First-principles data

With r²SCAN, we obtain for MAX-phase Hf2GeC a permittivity at 633 nm (ε1) of 4.4 and a permittivity at 633 nm (ε2) of 21.
With r2SCAN+rVV10, we obtain for La4Y3S8 (space group C2/m) a permittivity at 633 nm (ε1) of -0.61 and a permittivity at 633 nm (ε2) of 1.4.
With r²SCAN, we obtain for Cu5As (space group Cmmm) a permittivity at 633 nm (ε1) of -6.7 and a permittivity at 633 nm (ε2) of 13.
Calculations on MgIr4B4 (space group P42/n) with r²SCAN yield a permittivity at 633 nm (ε1) of 8.7 and a permittivity at 633 nm (ε2) of 14.